DFT results

When a (010) slab of MoAs2 (space group C2/m) (film thickness 6.6 Å) is calculated with DFT-r2SCAN, the work function is 4.64 eV.